With rev-vdW-DF2 with HSE06 band edges, we obtain for an arsenic-for-indium substitution in zinc-blende indium phosphide (with the pure elements as reservoirs) (remark: not checked against measurements) a formation energy with the Fermi level at midgap of 1.77 eV and a most stable charge state with the Fermi level at midgap of 1 e.
With LAK on r²SCAN geometries, we obtain for an O atom (bonded to 1 In and 2 Zn at 1.91 to 2.11 Å) in amorphous In-Ga-Zn-O (In:Ga:Zn = 2:2:1) (defect-free, quenched sample 3) (remark: such values missed their lab check; a learned potential made the glass) a ¹⁷O quadrupolar coupling constant C_Q of 4.42 MHz.
With harmonic transition-state theory on rev-vdW-DF2, we obtain for the reaction SiH4* + Cl* → SiH3* + HCl* on W(110) (remark: this method missed its lab check on barriers; only an estimate, as no saddle converged) a log10 of the site-normalized forward rate constant in s⁻¹ at unit coverages, 200 °C of -8.4, a log10 of the site-normalized forward rate constant in s⁻¹ at unit coverages, 300 °C of -4.4, a log10 of the site-normalized forward rate constant in s⁻¹ at unit coverages, 400 °C of -1.6 and a log10 of the reverse reaction rate per site in s⁻¹ at unit coverages and 300 °C of 11.7.
Calculations on sodium diffusing by the vacancy mechanism in hexagonal tungsten carbide (space group P-6m2) (on W's site, paired with a vacancy of W) with DFT-r2SCAN (remark: this method missed its lab check; may not be converged with the cell's size) yield an extrinsic diffusion activation energy (fixed vacancy concentration) of 2.76 eV.
Calculations on polar Pca2₁ orthorhombic HfO₂ ((011) film at +3% biaxial strain, uniform polarization reversal with the polar and spacer layers swapping roles) with r²SCAN+rVV10 yield a transition-state cell volume normalized per cation site of 35.16 Å^3 and a computed bandgap (at the transition state) of 5.58 eV.
With r²SCAN with semicore states, we obtain for an In atom (bonded to 5 O at 2.06 to 2.22 Å) in amorphous In-Ga-O with In:Ga = 1:1 (defect-free, quenched sample 1) (remark: such values missed their lab check, which had only other elements; a learned potential made the glass) a ¹¹⁵In quadrupolar coupling constant C_Q of 87 MHz.
With HSE06//r²SCAN+rVV10, we obtain for the removal of one surface atom as CF2(g) on initially unpassivated, dimerized diamond (100) in the symmetric (2×1) structure, after adsorbing 11.9 fluorine atoms per nm² (1.01 nm² cell) (remark: not checked against measurements; an upper bound; r2SCAN+rVV10's magnetism here may be an artefact) a removal energy of the most easily removed site found, with surface species providing any ligands of 7.71 eV.
Calculations on the ligand transfer F* + HBr → Br* + HF, which hands Br to a top Al atom (originally bonded to 3 O and 3 F) on fluorinated α-Al₂O₃(0001) with 15.3 F/nm² (1.37 nm² cell) with rev-vdW-DF2//r²SCAN+rVV10 (remark: not checked against measurements) yield an energy of adsorption before the reaction step (negative if bound) of -0.13 eV, a net reaction energy including product desorption, relative to the separated reactants of 1.40 eV, a final-state energy before desorption, relative to the separated reactants of 1.32 eV and a product desorption energy of 0.08 eV.
With RPBE//rev-vdW-DF2, we obtain for SiH₃Cl on Si-terminated C54 TiSi₂(111) with 10.3 preadsorbed Cl atoms per nm² (1.36 nm² cell) (remark: the same calculation in rev-vdW-DF2 missed its lab check on clean surfaces; the surface itself rearranges; the layer rearranges into a lower form than its reference; the layer has a lower arrangement that the search missed; may include a further rebuilding of the surface) a binding energy to the surface (negative if bound) of 0.21 eV.
Calculations on gaseous Bi(OMe)2 (name: dimethoxobismuth) with ωB97M-V//ωB97X-D3(BJ) yield a Bi(6p) character of the hole left by vertical ionisation of 85 %, an O(2p) character of the hole left by vertical ionisation of 11 % and a hole-orbital RMS radius (vertical ionisation) of 1.8 Å.
With transition-state theory on optB88-vdW//r²SCAN+rVV10, we obtain for the reaction Hf(NMe2)4 → C8H23HfN4* + H* (by C-H scission; Hf(NMe2)4 = tetrakis(dimethylamido)hafnium) at a full inhibitor layer of benzotriazole (bound by benzotriazole → C6H5N3*; 1.9 per nm²) on clean ruthenium (0001) surface (1.57 nm² cell, gas at 10 Pa) (remark: not checked against measurements; with estimated vibrations) a common logarithm of the forward reaction rate coefficient (per second, from the adsorbed state) at 250 °C of 5.8.
Calculations on the gas-phase reaction NH2Cl → NHCl + H with r²SCAN-D4//PBE0-D3(BJ) (remark: not checked against measurements) yield a BDE at 298 K of 360.7 kJ mol⁻¹.
With optB88-vdW//rev-vdW-DF2, we obtain for the dissociation of adsorbed SiCl₃CH₂CHCH₂ into adsorbed CH₂CHCH₂ and SiCl₃ on the Si-terminated CoSi₂(111) surface (remark: the same calculation in rev-vdW-DF2 missed its lab check) a transition-state energy relative to the adsorbed reactant of 1.44 eV and a transition-state level on the energy profile, with the gas-phase reactant as zero of 0.73 eV.
With LAK on r²SCAN geometries, we obtain for an O atom (bonded to 2 Ga and 1 Zn; 2.52 Å from the defect) at interstitial H (charge -1; as H on metal; nearest metals Ga at 1.8 Å, Zn at 1.8 Å, Zn at 2.0 Å, Ga at 2.7 Å and In at 3.5 Å) in amorphous InGaZnO₄ quenched at 270 K/ps (remark: such values missed their lab check; a learned potential made the glass; usually not the lowest form at this charge) a ¹⁷O quadrupolar coupling constant C_Q of 3.95 MHz.
With DFT-r2SCAN, we obtain for a Zn atom (bonded to 4 O; 3.13 Å from the defect) at an O vacancy (charge +2; the missing O was bonded to 4 Zn; nearest metals Zn at 1.7 Å, Zn at 2.1 Å, Zn at 2.9 Å, Zn at 2.9 Å and Zn at 3.0 Å) in amorphous In-Zn-O with In:Zn = 1:5 (remark: such values missed their lab check; a learned potential made the glass) an electric quadrupole interaction constant C_Q(⁶⁷Zn) of 20.0 MHz and an asymmetry parameter η of the electric field gradient tensor of 0.21.
With PBE0-D3(BJ)/SMD//B3LYP-D4, we obtain for the Mo–O bond-breaking step in the wet etching of MoO₃ (modeled by the MoO₂(OH)-OMoO₂OH cluster) by aqueous HO₂⁻ with retention of the etchant's O–O bond (3 further explicit waters, etchant at 1 mol/L, a path on which the metal first binds the new group) (remark: this method missed its lab check; the vibrations don't confirm a saddle; the metal has fewer neighbors than in many solids, so may react far more easily than its film; the metal may hold too few waters; ωB97M-V's barriers on metals are below measured ones; forms with a further bridge, which can be much lower, were left out) a free energy of activation ΔG_act (25 °C, max. rise from reactants or any prior minimum) of 58.0 kJ mol⁻¹ and a common logarithm of the transition-state theory (TST) rate per bond per second in 1 molar etchant at 25 °C of 2.6.
Calculations on phosphorus atom in place of aluminum at the Σ5 [001](310) symmetric tilt grain boundary in L12 Al₃Sc (substituting for Al 2.2 Å from the boundary plane, one solute atom per 1.06 nm²) with DFT-r2SCAN (remark: not checked against measurements) yield an impurity segregation energy with respect to a substitutional lattice site in bulk Al₃Sc (negative if bound) of -0.81 eV.
Calculations on the HfCl₄ + HOSiH₂OSiH₂OH → Hf(OSiH₂OSiH₂OH)Cl₃ + HCl transition state (gas phase) (singlet path; second reactant: a molecular model of a pair of neighbouring silanols; surface modeled: silica) with ωB97X-D3(BJ) (remark: another of the model's groups binds in the highest saddle, which may lie too low) yield a H···Cl separation in the nascent bond of 1.40 Å and a Mayer bond order of the forming H-Cl bond of 0.71.
Calculations on hexanethiol adsorbed on SiOCH, modeled as methylated amorphous SiO₂ with 2.8 Si-CH₃ and 1.4 OH per nm² (1.45 nm² cell) with HSE06-D3(BJ)//r²SCAN+rVV10 (remark: not checked against measurements; one patch of a glass that a learned potential made; the slab may have a lower form) yield an energy of molecular adsorption, with negative values meaning bound of -0.99 eV.
With PBEsol + Boltzmann transport with a constant relaxation time, we obtain for monoclinic rhenium germanide ReGe₂ (space group C2/m) (r2SCAN structure, axes b < c < a) (remark: the same calculation in r2SCAN missed its lab check on Hall coefficients for a constant mean free path; a component's sign depends on the scattering that is assumed; so anisotropic that a polycrystal's value can lie far from the mean) an ordinary Hall coefficient R0 in the weak-field limit at 295 K, averaged over directions (negative for electron-like carriers) of 4.96 ×10⁻¹⁰ m³/C.
With HSE06 on r²SCAN geometries, we obtain for a Zn atom (bonded to 4 O; to 5 O without the defect; 3.08 Å from the defect) at an O vacancy (charge +2; the missing O was bonded to 2 Ga and 1 Zn; nearest metals Zn at 2.1 Å, Ga at 2.3 Å, Ga at 2.8 Å, Zn at 3.1 Å and In at 3.1 Å) in amorphous In-Ga-Zn-O (In:Ga:Zn = 2:1:2) (remark: such values missed their lab check; a learned potential made the glass; the sign means little, as η is near 1) an electric quadrupole interaction constant C_Q(⁶⁷Zn) of -26.7 MHz.
Calculations on an antimony-for-beryllium substitution in wurtzite beryllium oxide (charge +1, no free-carrier scattering, 1e20 defects/cm³, averaged over directions) with PBEsol (partly with r²SCAN force constants) + T-matrix and Boltzmann transport (remark: the same calculation in r2SCAN missed its lab check on dopants that give free carriers; the defect's scattering is probably a little low) yield a lattice contribution to the thermal conductivity at 200 K of 120 W/(m·K), a lattice contribution to the thermal conductivity at 400 K of 103 W/(m·K) and a lattice contribution to the thermal conductivity at 600 K of 80.6 W/(m·K).
With r²SCAN+rVV10, we obtain for Ta single atom on pristine InSe monolayer, free-standing (where it lands, in a periodic sheet of 64 atoms) an E_HOMO − E_vac (atom side) of -5.34 eV and a lowest unoccupied level relative to vacuum on the atom side of -4.63 eV.
With CCSD(T)//ωB97X-D3(BJ), we obtain for gaseous SiH(NH2) (name: amidohydridosilicon) (remark: not checked against measurements; more diffuse functions might bind the anion more; the ion is at best metastable) an adiabatic electron affinity Eea of -0.06 eV and a VDE of the anion of 0.14 eV.